Computed values

At the r2SCAN+rVV10 level, the reaction O-Zr(C5H5)(NMe2)2* + OH → O-Zr(C5H5)(NMe2)(NMeCH2)* + H2O (hydrogen abstraction by a radical; following O-H* + ZrCp(NMe2)3 → O-Zr(C5H5)(NMe2)2* + HNMe2; the grafted Zr is bonded to one O of the surface) on α-cristobalite SiO2(101) with 4.9 single silanols per nm² (1.63 nm² cell) shows a highest occupied level of the slab (before the step, relative to vacuum) of -5.35 eV, a lowest unoccupied level of the slab (before the step, relative to vacuum) of -1.30 eV, a highest occupied level of the slab (after the step, with any gaseous product gone, relative to vacuum) of -3.67 eV and a lowest unoccupied level of the slab (after the step, with any gaseous product gone, relative to vacuum) of -2.24 eV.

At the r2SCAN+rVV10 level, the reaction O-H* + SiMe(NMe2)3 → O-SiMe(NMe2)2* + HNMe2 (first ligand exchange) on hydroxylated α-Al2O3(0001), with 15.3 bridging OH per nm² (1.37 nm² cell) shows a highest occupied level of the slab (after the step, with any gaseous product gone, relative to vacuum) of -4.90 eV, a lowest unoccupied level of the slab (after the step, with any gaseous product gone, relative to vacuum) of -0.63 eV and a change in the cell's outward dipole (after the step, with any gaseous product gone, from the surface before the step) of 0.00 e Å.